Simulation summary

* diamond cubic Si [Fd-3m], Bi on Si's site next to Pt on Si's site, charge +1, atom: Si with 1 Pt at 2.34 Å and 3 Si at 2.35 to 2.38 Å, 2.3 Å from the defect: r2SCAN ΔSCF (remark: such values missed their lab check; the ground state's spin is unsure; one k-point can split like atoms by about 0.3 eV; the frozen core may make Si's shifts 10 to 20% too large) initial-state Si 2p binding-energy shift with respect to the pristine crystal 0.62 eV
* gas-phase protolysis Ti(N(CH3)2)2Cl2 + HI → Ti(N(CH3)2)2ClI + HCl: PBE0-D3(BJ)//ωB97X-D3(BJ) (remark: the same calculation in ωB97M-V missed its lab check on transition metals' reaction enthalpies) reaction enthalpy ΔH_r (298 K) 4.6 kJ/mol
* anatase-type TiO2 with Ti-site co-doping by 1 Sc and 1 V per 16 formula units, most stable of the configurations tested, unstressed: HSE06 on r2SCAN+rVV10 geometries (remark: the same calculation in r2SCAN+rVV10 missed its lab check; these methods wrongly put other TiO2 phases below rutile) ΔE vs. rutile -79.8 meV per formula unit
* corundum (aluminium oxide), rhodium dopant on an aluminum site (RhAl), charge state q = 0: PBEsol (partly with r2SCAN force constants) + T-matrix (remark: not checked against measurements) lowest resonant phonon-scattering frequency, sharp or broad, from the scattering phase shifts 8.6 THz
* Ga3AlP4 [P-43m], interstitial K, an ordered alloy, with the pure elements as reservoirs: r2SCAN with HSE06 band edges (remark: a lower state may be missing; not checked against measurements) E_form (E_F at midgap) 3.57 eV, ground-state defect charge for E_F − E_V = E_g/2 1 e
* amorphous In-Ga-Zn oxide (In:Ga:Zn = 1:4:1), Ga atom (bonded to 4 O; to 5 O without the defect; 2.58 Å from the defect) at an O vacancy (charge 0; the missing O was bonded to 3 Ga; nearest metals Ga at 1.5 Å, Ga at 1.6 Å, Ga at 2.6 Å, Ga at 3.5 Å and Zn at 3.5 Å): HSE06 on r2SCAN geometries (remark: such values missed their lab check; a learned potential made the glass) ⁷¹Ga quadrupolar coupling constant C_Q 40.6 MHz
* rupture of the Ge–N bond of GeF3-NH2 (a molecular model of the oxidised surface of germanium nitride) by the HF2⁻ anion in water, 3 extra explicit H2O, [etchant] = 1 M, associative pathway: PBE0-D3(BJ)/SMD//B3LYP-D4 (remark: this method missed its lab check; the change with temperature is unreliable; another path, with a much lower barrier, may be taken instead) decadic logarithm of the Eyring–Polanyi rate per bond in s⁻¹ at 80 °C with etchant at 1 mol dm⁻³ 2.9
* amorphous InGaZnO4 capped with amorphous SiO2 (model no. 2), added N atom (bonded to 1 O at 1.45 Å, 1 Ga at 1.91 Å, 1 Zn at 1.96 Å and 1 In at 2.17 Å; 2.2 Å into the amorphous InGaZnO4 from the interface) at an O vacancy with added N (charge +1; 2.2 Å into the amorphous InGaZnO4 from the interface) in a stack: HSE06 ΔSCF (remark: atoms' shifts narrowly missed their lab check; one small model of the interface; includes a wider rearrangement of the stack; atoms move off their sites) N 1s core-electron binding energy (CEBE) relative to E_v of amorphous InGaZnO4, after one-point calibration to experiment 396.27 eV
* rutile GeO2 [P42/mnm], Ti migration by the interstitial mechanism, path: the lowest for long-range travel along one line, charge +2: r2SCAN (remark: not checked against measurements) lowest principal component of the activation elastic dipole tensor, transition state minus the orientation average of the ground state (positive if the crystal expands) -18.7 eV, middle eigenvalue of ΔP = P_saddle − ⟨P_ground state⟩, with ⟨ ⟩ the average over orientations (positive for lattice expansion) -13.8 eV, maximum eigenvalue of the elastic dipole difference P_saddle − ⟨P_gs⟩, with ⟨ ⟩ the average over orientations (positive = expansive) 8.6 eV
* substitutional tin (Sn_Zn) near the interface in an amorphous Al2O3-on-InGaZn4O7 stack, both layers amorphous, within a-InGaZn4O7, 1.4 Å beyond interface 2, first shell of 4 O: TASK (remark: one site in one model; includes a wider rearrangement of the stack; not converged with the cell's size; the same calculation in HSE06 missed its lab check) effective correlation energy U_eff at charge state +1 -0.93 eV
* hydroxylated β-Ga2O3(010), with 5.8 terminal OH and 5.8 bridging OH per nm², C atom (in C4H10GaO; bonded to 2 H, O and C) of the adsorbed product of the step O-GaEt2* + N2O → O-GaEt(OEt)* + N2 (earlier: GaEt3 binds at O-H and loses Et as C2H6), coverage 0.73 per nm²: HSE06 ΔSCF on r2SCAN+rVV10 geometries (remark: its lab check passed, but had no case like this; the product may have lower forms) BE(C 1s) relative to E_vac of the surface prior to adsorption (single-line experimental calibration) 291.40 eV
* clean β-Si3N4(10-10) surface, surface N atom (bonded to 3 Si; 2.0 Å below the adsorbate-free surface's top heavy atom; N-Si 1.72 to 1.75 Å) beside reacted WF6 (split into F4W (on N) and 2 × F (on Si)), areal coverage of 0.76 per square nanometer: r2SCAN on r2SCAN+rVV10 geometries (remark: other products may be lower) ground-state q_Bader(N) -2.32 e, q_Bader(N) with the core hole (hole charge included) -1.74 e